{"formula": "Al7N2As5", "sg": "No. 8", "case": "point defect Se_As (site 3 of 3), 1 in 10", "xc": "vdW-DF-cx", "remark": "doubtful: it includes the strain energy of another functional's geometry", "substitutional energy [eV]": -0.47}
{"formula": "Sr3AlO", "sg": "Pm-3m", "case": "Cl substituting for O, 1 in 8", "xc": "vdW-DF-cx", "remark": "doubtful: it includes the strain energy of another functional's geometry", "substitutional energy [eV]": 2.56}
{"formula": "Sc2TiInO", "sg": "No. 123", "case": "vanadium-on-Ti substitution, 1 in 6", "xc": "DFT-HSE06", "remark": "doubtful", "substitutional energy [eV]": -0.21}
{"formula": "Ti2Sn", "sg": "No. 194", "case": "point defect Au_Sn, 1 in 12", "xc": "r2SCAN+SOC", "remark": "doubtful", "substitutional energy [eV]": 0.27}
{"formula": "Cs2Ca2PAs", "sg": "No. 99", "case": "point defect Na_Ca, 1 in 8", "xc": "DFT-r2SCAN", "substitutional energy [eV]": 2.27}
{"formula": "Rh5GaS8", "sg": "F222", "case": "Se substituting for S (next to 1 Ga and 3 Rh), 1 in 16", "xc": "DFT-HSE06", "substitutional energy [eV]": 0.30}
{"formula": "orthorhombic LaGaO3", "case": "point defect Ca_La, 1 in 8", "xc": "DFT-PBEsol", "substitutional energy [eV]": 3.63}
{"formula": "Ba2LaTaO6", "sg": "No. 148", "case": "point defect Lu_Ba, 1 in 8", "xc": "DFT (LDA)", "remark": "doubtful: it includes the strain energy of another functional's geometry", "substitutional energy [eV]": 1.27}
{"formula": "Rb2Pt3S4", "sg": "No. 69", "case": "point defect O_S, 1 in 16", "xc": "r2SCAN+rVV10", "substitutional energy [eV]": 0.34}
{"formula": "MnIr2Ga", "sg": "Fm-3m", "case": "Fe substituting for Mn, 1 in 8", "xc": "DFT-PBEsol", "substitutional energy [eV]": 0.39}
{"formula": "chalcopyrite CuAlSe2", "sg": "I-42d", "case": "Sc substituting for Cu, 1 in 8", "xc": "DFT-HSE06", "remark": "doubtful: it includes the strain energy of another functional's geometry", "substitutional energy [eV]": 0.81}
{"formula": "CaMgP", "sg": "No. 139", "case": "point defect Zn_Mg, 1 in 10", "xc": "DFT-PBEsol", "substitutional energy [eV]": 0.41}
{"formula": "Zr5C3Sn2", "sg": "C2/m", "case": "N substituting for C (site 2 of 2), 1 in 9", "xc": "DFT-PBEsol", "substitutional energy [eV]": -1.80}
{"formula": "CaLaCuSSe2", "sg": "Cmcm", "case": "Bi substituting for Ca, 1 in 6", "xc": "PET-MAD-S 1.6 (machine-learned potential)", "substitutional energy [eV]": 4.66}
{"formula": "Ca2MgCu3As4", "sg": "No. 21", "case": "point defect Ag_Cu (4-fold site), 1 in 9", "xc": "DFT-HSE06", "remark": "doubtful: it includes the strain energy of another functional's geometry", "substitutional energy [eV]": 0.10}
{"formula": "CuNb2O6", "sg": "No. 2", "case": "point defect Ag_Cu, 1 in 4", "xc": "DFT-HSE06", "remark": "not the ground state", "substitutional energy [eV]": 1.61}